LaSc2AlN4 (Pmmm) by SevenNet-0 (machine-learned potential) -> atomic volume 12.4 A^3/atom
Ruddlesden-Popper Sr₂TiO₄, +1% biaxial strain in the (110) plane by r2SCAN -> a-axis length 3.902 Å, cell length c 12.74 Å, calculated density 4.917 g/cm^3, mean nearest-neighbour (NN) spacing 2.127 Å, min. Ti–1NN distance 1.951 Å, longest Ti bond length in the first coordination shell 2.002 Å; vs expt.: unstrained Sr2TiO4 (I4/mmm): density = 4.7 g/cm³; unstrained Sr2TiO4 (K2MgF4 type, I4/mmm): a = 3.884, c = 12.6 Å